DFT results

According to SCAN, titanium digermanide in I4/mmm (same cell size and shape as WGe₂) has a density of states within about 0.2 eV of the Fermi level of 0.818 states/eV per atom and a mean Fermi velocity of 4.669 10⁵ m/s.
At the DFT-PBEsol level, SrCoPdO₆ in P-31m (remark: doubtful: a missing or small moment may come from starting with too little spin, or none) shows a net magnetic moment of 0.2 μB per atom.
At the N12 level, MgCu2SiS4 in I-42m (remark: without LO-TO splitting) shows a highest zone-center phonon frequency of 514 cm⁻¹.
According to M06-SX, TiPt2S5Se in P3m1 has a computed smallest direct gap of 1.139 eV.